Computed values

Crystal, Symmetry, Theory, Remark, Onset of direct absorption at 1 per μm [eV], Calculated onset above band gap [eV], Onset of direct absorption at 10 per μm [eV], Direct absorption at 589 nm [per μm], Efficiency of an ideal solar cell 0.5 μm thick by direct absorption [%]
orthorhombic CaSb₃F₁₅, "P2₁2₁2₁, No. 19", r2SCAN shifted to the HSE06 gap, -, 6.01, 0.17, 6.08, 0.00, 0.0
orthorhombic Er(SeO₃)Cl, "Pnma, No. 62", r2SCAN shifted to the HSE06 gap, 4f levels left out, 6.10, 0.08, 6.14, 0.00, 0.0
trigonal TlSrLaBr₆, "P-31c, No. 163", r2SCAN shifted to the HSE06 gap with spin–orbit coupling, -, 4.85, 0.41, 5.18, 0.00, 0.0
monoclinic Cs₂HPO₄·2H₂O, "P2₁/c, No. 14", r2SCAN shifted to the HSE06 gap, -, 7.66, 1.13, 8.32, 0.00, 0.0
orthorhombic C₆H₁₂Cl₄Hg₂N₄, "Fddd, No. 70", r2SCAN+rVV10 shifted to the HSE06 gap, -, 4.01, 0.27, 4.48, 0.00, 0.0
tetragonal MnFe₂F₆, "P4₂/mnm, No. 136", r2SCAN+U shifted to the HSE06 gap, -, 4.89, 1.32, 5.49, 0.00, 0.0
monoclinic Ca₃PbBr₆Cl₂, "C2/m, No. 12", r2SCAN shifted to the HSE06 gap with spin–orbit coupling, -, 4.00, 0.15, 4.14, 0.00, 0.0
trigonal BaPaUO₆, "P-31c, No. 163", r2SCAN shifted to the HSE06 gap, -, 3.84, 0.25, 6.07, 0.00, 0.3
trigonal CaSnTeO₆, "P-31c, No. 163", r2SCAN shifted to the HSE06 gap, -, 5.03, 0.41, 5.75, 0.00, 0.0
monoclinic vanadium(III) oxyfluoride, "P2₁/c, No. 14", r2SCAN+U shifted to the HSE06 gap, -, 3.94, 0.03, 4.65, 0.00, 0.0
orthorhombic CaNiSnO(PO₄)₂, "Pnma, No. 62", r2SCAN+U shifted to the HSE06 gap, -, 5.13, 0.61, 6.26, 0.00, 0.0
monoclinic CuPdP₂O₇, "C2, No. 5", r2SCAN shifted to the HSE06 gap, -, 3.31, 0.07, 3.91, 0.00, 2.0